Simulation summary

## Fe-Ni-Zn compound Fe3Ni4Zn in P4/mmm, #123
r²SCAN with spin-orbit coupling in second variation results
magnetic anisotropy energy density K calculated with the r²SCAN functional: -0.44 MJ/m³
MCA energy per magnetic site at the r²SCAN level: -0.036 meV
orbital moment m_L of the most magnetic atom calculated with r²SCAN: 0.048 μB